Simulation summary

Formula; Symmetry; System; Functional; Remark; Result
the gas-phase dissociation BOCl2 → BOCl + Cl; -; -; ωB97M-V//ωB97X-D3(BJ); not checked against measurements; bond dissociation energy at 0 K 1.11 eV
H adatom on clean m-ZrO2(-111); -; adsorbate loading of 0.75 per nm²; rev-vdW-DF2//r²SCAN+rVV10; "not checked against measurements; a self-trapped state could be lower; the gap nearly closes, so it's sensitive to the cell and method"; "adsorption energy (negative if bound) -1.54 eV; adsorption energy (against half a free H2 molecule) 0.89 eV"
amorphous In-Ga-Zn oxide (In:Ga:Zn = 3:1:2); -; "In atom (bonded to 5 O; 3.09 Å from the defect) at an O vacancy (charge 0; the missing O was bonded to 3 In and 1 Zn; nearest metals Zn at 1.6 Å, In at 1.9 Å, In at 2.5 Å, In at 2.9 Å and In at 3.1 Å)"; DFT (r2SCAN); "not checked against measurements; a learned potential made the glass; it may ionize in a larger cell; with the core hole its sign may differ"; "initial-state In 1s binding-energy shift (relative to its element's mean in the defect-free film) 0.26 eV; initial-state In 1s binding-energy shift (relative to the same atom without the defect) 0.31 eV"
wurtzite GaN; P63mc; vacancy of Ga next to a vacancy of N, net spin 0 μB at charge 0 and 1 μB at charge -1; hybrid DFT (HSE06); "a lower electronic state was found; such barriers missed their lab check, and real ones can be far lower"; "Marcus capture barrier (electron capture at charge 0) 0.00 eV; Marcus capture barrier (hole capture at charge -1) 0.00 eV"